Calculated properties

Q: What does r²SCAN+rVV10 with HSE06 band edges give for the Pt(111)–Mg2SiO4(100) interface?
A: The barrier height ΦBn is 4.12 eV.